Computed values

crystal & space group & system & method & remark & work function [eV] \\
\hline
AlPd$_2$Y$_3$ & P4/mmm, tetragonal & (110) slab, 9.8 Å thick film & DFT (r2SCAN) & - & 3.31 \\
Hf4ZrSTe9 & Cm & sheet, 2 layers & DFT (LDA) & - & 5.04 \\
Ni$_9$W$_4$ & R$\bar{3}$m, rhombohedral & (10$\bar{1}$1) slab, 11.8 Å thick film & hybrid DFT (HSE06) & - & 4.59 \\
Ge$_2$Pd$_2$Th & I4/mmm, tetragonal & (100) slab, 4.3 Å thick film & DFT (r2SCAN) & - & 4.43 \\
InRh$_2$Sn & - & (100)-oriented slab, approx. thickness: 9 Å, orientation: {110} (parent cubic basis), substitution: Fe for outermost In & DFT (r2SCAN) & - & 4.60 \\
α-PtTi & - & (110) slab, 7.1 Å thick film & DFT-PBEsol & - & 4.30 \\
Hf$_2$MoN$_2$Ti & Amm2, orthorhombic & (010) slab, 11.2 Å thick film & hybrid DFT (HSE06) & - & 3.72 \\
Hf$_2$N$_4$TiZr & C2/m, monoclinic & (010) slab, 7.9 Å thick film & DFT (LDA) & - & 3.07 \\
CoIr$_2$Ni & - & (100)-oriented slab, around 7 angstroms thick, outermost cobalt swapped out for platinum & DFT (r2SCAN) & doubtful & 5.43 \\
AlCNb & P4/nmm, tetragonal & (110) slab, 8.9 Å thick film & DFT (r2SCAN) & - & 3.74 \\
MgSc$_5$Se$_6$ & C2/m, monoclinic & (010) slab, 5.7 Å thick film & DFT-PBEsol & - & 3.07 \\
PdSe$_6$WZr & Cm, monoclinic & 2D slab, 2-layer slab & rVV10 & doubtful & 5.54 \\